Simulation summary

According to rev-vdW-DF2, SiCl2SiCl3(ads) on Si-terminated MoSi2(112), tetragonal phase has a shortest bond from adsorbate Si to surface Si of 2.34 Å, a longest Cl-Si bond length within the adsorbate of 2.08 Å and a Si-Si bond length within the adsorbate of 2.35 Å.
According to rev-vdW-DF2, SiHCl2 on Si-terminated C54 TiSi2(111) with 10.3 preadsorbed Cl atoms per nm² (slab area 1.36 × 10⁻¹⁴ cm² per cell) (remark: the surface itself rearranges; the layer rearranges into a higher form than its reference, and a lower one may exist; an adsorbed state may be short-lived; the layer has a lower arrangement that the search missed; may include a further rebuilding of the surface) has a shortest bond from adsorbate Si to surface Si of 2.42 Å, a longest Cl-Si bond length within the adsorbate of 2.07 Å and a Si-H bond length within the adsorbate of 1.48 Å.
At the rev-vdW-DF2 level, SiH3 adsorbed on the (010) surface of NiSi with mixed Ni/Si termination (lattice parameters b < a < c) (remark: a pose with a barely broken bond is lower; some starts fell apart, so it may be short-lived) shows a shortest bond from adsorbate Si to surface Si of 2.38 Å, a shortest bond from adsorbate Si to surface Ni of 2.56 Å, a shortest bond from adsorbate H to surface Ni of 1.63 Å and a longest Si-H bond length within the adsorbate of 1.62 Å.
According to rev-vdW-DF2, SiH3 adsorbed on Cl-precovered (9.2 nm⁻²) Si-terminated TaSi2(10-12) (slab area 1.53 × 10⁻¹⁴ cm² per cell) (remark: the surface itself rearranges; the layer rearranges into a higher form than its reference, and a lower one may exist; may include a further rebuilding of the surface; the layer is metastable) has a shortest bond from adsorbate Si to surface Si of 2.32 Å, a shortest bond from adsorbate Si to surface Ta of 2.92 Å, a shortest bond from adsorbate H to surface Ta of 1.94 Å and a longest Si-H bond length within the adsorbate of 1.61 Å.